We ran rev-vdW-DF2 on Cl on Se's site beside Cl on Se's site across the layer in free-standing monolayer 2H-WSe2 (remark: a lower bound, as the guest's own compounds aren't counted; not checked against measurements) and found that its neutral-state formation energy, W-rich, relative to Cl2 gas for Cl is -0.04 eV and its neutral-state formation energy, Se-rich, relative to Cl2 gas for Cl is 1.44 eV.